Calculated properties

| Formula | Space group | Functional | Result |
|---|---|---|---|
| InGa4N4Sb | Cm | DFT-r2SCAN | average distance between N and its 4 nearest neighbours 2.052 angstrom |
| Ga6Al4AsN3P6 | No. 5 | DFT-r2SCAN | average distance between N and its 4 nearest neighbours 2.034 angstrom; average distance between As and its 4 nearest neighbours 2.416 angstrom |
| Th4PNAs2O2 | No. 6 | DFT-PBEsol | average distance between N and its 4 nearest neighbours 2.453 angstrom; average distance between P and its 4 nearest neighbours 2.642 angstrom |